Simulation summary

1. fcc Cu Σ3(112)[1-10] symmetrical tilt grain boundary with Re solute, 1 solute atom per 0.63 nm²: RPBE (remark: only its sign in r2SCAN was checked against measurements) Rice-Wang change in work of separation per solute atom, solute left in its as-cleaved position (negative if embrittling) 0.79 eV
2. Hf solute at the Σ17 (530)[001] symmetrical tilt GB in bcc Mo, 1 solute atom per 0.87 nm²: DFT-PBEsol (remark: only its sign in r2SCAN was checked against measurements) Rice-Wang change in cleavage work per impurity atom (negative when embrittling), impurity at its minimum-energy site on either cleaved surface -0.41 eV